Simulation summary

RhPb (P6/mmm) | r²SCAN | theoretical density: 12.21 g/cm3 | energy relative to the most stable decomposition products: -22 meV atom⁻¹ | total density of states (TDOS) at E_F: 0.32 per eV per atom
rock-salt ScSb (Fm-3m) | r²SCAN | ρ_ph(300 K) along the best-conducting direction (r2SCAN): 16.82 μΩ·cm | resistivity anisotropy ρ_max/ρ_min (r2SCAN): 1 | r2SCAN electron-phonon resistivity at 77 K in the Ziman approximation: 2.23 μΩ·cm | r2SCAN phonon-limited TCR at 300 K: 0.37 % per K | Drude momentum relaxation time at T = 300 K calculated with r²SCAN: 42.0 fs | r2SCAN plasma frequency: 2.63 eV
AuIrSc2 (Fm-3m) | r2SCAN, from the optical spectrum | ħω_p (Drude): 6.02 eV
Pb2HgP2 (P-3m1) | r2SCAN+rVV10 | theoretical density: 7.34 g/cm3 | energy relative to the most stable decomposition products: 97 meV atom⁻¹ | cohesive energy: 2.74 eV per atom
Tl4KSe2I (I4/mcm) | r2SCAN+rVV10 | net magnetic moment μ: 0.00 Bohr magnetons per atom
InPt5Ge (P4/mmm) | r²SCAN | r2SCAN plasma frequency: 4.66 eV | r2SCAN square-wire resistivity ρ (w = 8 nm, T = 300 K): 32.0 μΩ·cm | r2SCAN electron-phonon resistivity at 77 K in the Ziman approximation: 3.24 μΩ·cm | r2SCAN phonon-limited TCR at 300 K: 0.35 % per K | Drude relaxation time at 300 K: 14.3 fs | resistivity anisotropy ρ_max/ρ_min (r2SCAN): 1.08
Cu4KSe3 (P4/mmm) | r2SCAN+rVV10 | maximum phonon frequency ω_max at the Gamma point (no NAC): 201 cm⁻¹ | frequency of the lowest-lying optical mode: 47 cm⁻¹ | frequency ω for in-phase motion of potassium and its periodic copies: 104 cm⁻¹
ZrLi2S3 (C2/c) | r²SCAN (remark: without LO-TO splitting) | highest Γ-point phonon frequency: 373 cm⁻¹
Li3TlSe (I4/mmm) | PBE | E_form: -0.77 eV per atom
AlAg2 (Pnma) | a learned potential, quasi-harmonic to first order, on a structure that the potential relaxed and DFT didn't | MLIP-predicted CLTE at T = 300 K, averaged over the three axes: 18.4 ppm/°C | MLIP-predicted mode-averaged Gruneisen parameter at T = 300 K: 2.41 | MLIP-predicted isochoric thermal pressure coefficient at 300 K: 5.86 MPa/K | MLIP-predicted coefficient of thermal expansion α_a at 300 K: 22.6 ppm/°C | b-axis CTE at 300 K (ML potential): 14.4 ppm/°C | α_c (300 K, MLIP): 18.1 ppm/°C [experiment: AlAg2 (P63/mmc): linear thermal expansion coefficient 21 10⁻⁶/K (powder, along c, 298 K, X-ray diffraction); AlAg2 (hexagonal, P63/mmc): linear thermal expansion coefficient 24 10⁻⁶/K (in the basal plane, 298 K, X-ray diffraction); AlAg2 (P63/mmc): linear thermal expansion coefficient 23 10⁻⁶/K (293 K, polycrystalline average derived from measured a- and c-axis expansion, X-ray diffraction)]
ThCuKTeS2 (Cmcm) | HSE06 | calculated min. direct gap: 2.11 eV
Pr2O3 (P-4m2) | r²SCAN | ε_∞: 4.18 | frequency of the lowest-lying optic mode at the zone centre: 105 cm⁻¹ | highest Γ-point phonon frequency including LO–TO splitting: 567 cm⁻¹ | average frequency of the IR-active modes: 140 cm⁻¹
Zr3B2N2 (R-3m) | r²SCAN | volume: 11.3 A^3/atom
Na5C2N7 (Cm) | r2SCAN+rVV10 | volume: 13.5 A^3/atom
SnRb2P2 (Ibam) | r²SCAN | theoretical density: 3.41 g/cm3 | energy relative to the most stable decomposition products: 8 meV atom⁻¹ | cohesive energy: 2.79 eV per atom
HgBa (Pm-3m) | anisotropic Eliashberg theory in PBEsol | superconducting transition temperature from anisotropic Eliashberg theory: 0.3 K [experiment: superconducting temperature 2.32 K (CsCl type)]